Calculated properties

Formula	Space group	Theory	Reflectivity (450 nm) [%]	Reflectivity (550 nm) [%]	Reflectivity (633 nm) [%]	Reflectivity (650 nm) [%]
PbMo₆Se₈	R-3	r²SCAN	43	41	41	41
Hf2Ni3Zn2	R-3m	r²SCAN	45	47	54	53
Pt₃Zn	Cmmm	r²SCAN	59	64	69	70
LaIn₂Ge	P4mm	r²SCAN	57	55	57	57
La₈Mg	I4/mmm	r²SCAN	71	74	73	73
Nb₄BTe₅	C2/m	r²SCAN	41	41	42	42
Fe9Co7	Pm-3m	r²SCAN	52	51	54	54
Fe₄Ni	Fmmm	r²SCAN	52	54	56	56
Ni₃IrB₂	C2/m	r²SCAN	48	51	56	57
Nb2V5Mo4	P-1	r²SCAN	56	60	61	62
Ca₂MgZn₄Al₃	P-4m2	r²SCAN	55	58	54	55
LaYNb	P4/nmm	r²SCAN	57	58	60	60
TiTaNiPd	P4mm	r²SCAN	53	60	60	60
LaNiCuGa₂	P4/nmm	r²SCAN	50	56	57	58
Sr₅Si₄	C2/m	r²SCAN	43	43	39	38
TiNiP	P-62m	r²SCAN	51	46	46	45
HfTiN	Pmn2₁	r²SCAN	49	47	47	47
ordered BaIn₀.₅Ga₁.₅Ge₂	P-4m2	r²SCAN	60	56	54	54
Ti₃CO₂	Fddd	r²SCAN	57	68	70	71
β-W	-	r²SCAN	56	62	64	64
MnRhIr₂	I4/mmm	r²SCAN	67	67	71	71
Y3SbAs2	P-3m1	r2SCAN+rVV10	37	40	38	37
Pd₃AgGa₂	P4/mmm	r²SCAN	47	56	63	64
ordered SrMg₁.₅Zn₀.₅	R-3m	r²SCAN	55	75	80	80
ThIrBC	P4/nmm	r²SCAN	45	44	46	46
BaNiCuZn	R3m	r²SCAN	55	56	59	59
AgGa	Pnma	r²SCAN	75	73	73	72
YCu₂In₅	Immm	r²SCAN	68	72	71	70
Ca₅GeSi₂	I4/mcm	r²SCAN	49	49	42	41
Rh₆Zn₅Sb	Immm	r²SCAN	51	52	51	51
TaNi2B2	Cmc21	r²SCAN	48	52	56	57
Hf₃CAs	Cmcm	r²SCAN	43	49	52	52